Computed values

[r2SCAN] Mo on the Si site at the (101) twin boundary in MnP-type NiSi, 1.01 nm² per solute atom (remark: not checked against measurements): min E_seg vs. substitutional solute in bulk NiSi (E_seg < 0: segregation favored) = -1.24 eV